First-principles data

Formula & Symmetry & System & Functional & Density of states within about 0.4 eV of the Fermi level [states/eV per atom] \\
\hline
Pt$_{5}$S$_{2}$Se$_{3}$Te$_{5}$ & P3m1 & neutral Te-site vacancy (site 1 of 5), supercell of 60 atoms & MS-PBEl & 0.303 \\